Within r²SCAN with spin–orbit coupling, KCeAgSe3 (P2_1/m) is found to have a valence-band spin-splitting energy of 0.00 meV, a valence-band spin-splitting constant of 0.00 eV Å, a conduction band spin-splitting energy of 0.00 meV and a SOC-induced spin-splitting parameter α (conduction band) of 0.00 eV Å.

Within r²SCAN with spin–orbit coupling, NaTl2PS4 (I-42m) is found to have a valence-band spin-splitting energy of 0.00 meV, a conduction band spin-splitting energy of 47 meV and a SOC-induced spin-splitting parameter α (conduction band) of 0.40 eV Å.